Calculated properties

| crystal | symmetry | case | theory | remark | result |
|---|---|---|---|---|---|
| Fe1 Ga2 Mn1 Ru2 | P-3m1 | double counting: fixed, bands: r2scan, kelvin: 600 | r2SCAN+DMFT at 600 K with a fixed double counting, paramagnetic, with an assumed rate for phonons | - | ρ(T = 600 K) calculated within DMFT 136 μΩ cm; Seebeck coefficient S at T = 600 K from dynamical mean-field theory -1 uV/K |
| Fe3 Mn1 | Fm-3m | double counting: fixed, bands: r2scan, kelvin: 600 | r2SCAN+DMFT at 600 K with a fixed double counting, paramagnetic, with an assumed rate for phonons | - | ρ(T = 600 K) calculated within DMFT 84 μΩ cm; Seebeck coefficient S at T = 600 K from dynamical mean-field theory -2 uV/K |
| Fe14 Mn1 Si7 Ti6 | R3 | - | r2SCAN+DMFT at 600 K with a fixed double counting, paramagnetic, with an assumed rate for phonons | - | ρ(T = 600 K) calculated within DMFT 1675 μΩ cm |
| O6 Ru2 V1 | P4_2/mnm | double counting: following, bands: r2scan, kelvin: 600 | r2SCAN+DMFT at 600 K, paramagnetic, with an assumed rate for phonons | with mostly assumed scattering | ρ(T = 600 K) calculated within DMFT 161 μΩ cm; Seebeck coefficient S at T = 600 K from dynamical mean-field theory 18 uV/K |
| TiRu2O6 | P42/mnm | double counting: following, bands: r2scan, kelvin: 600 | r2SCAN+DMFT at 600 K, paramagnetic, with an assumed rate for phonons | - | ρ(T = 600 K) calculated within DMFT 266 μΩ cm; Seebeck coefficient S at T = 600 K from dynamical mean-field theory 30 uV/K |
| Fe9 Ho1 Sc2 | R-3m | - | r2SCAN+DMFT at 600 K with a fixed double counting, paramagnetic, with an assumed rate for phonons | - | ρ(T = 600 K) calculated within DMFT 105 μΩ cm |
| Co5 Ir1 | P-62m | - | r2SCAN+DMFT at 600 K with a fixed double counting, paramagnetic, with an assumed rate for phonons | - | ρ(T = 600 K) calculated within DMFT 42 μΩ cm |
| Co1 Pt3 | Cmmm | double counting: fixed, bands: r2scan, kelvin: 600 | r2SCAN+DMFT at 600 K with a fixed double counting, paramagnetic, with an assumed rate for phonons | - | ρ(T = 600 K) calculated within DMFT 26 μΩ cm; Seebeck coefficient S at T = 600 K from dynamical mean-field theory -14 uV/K |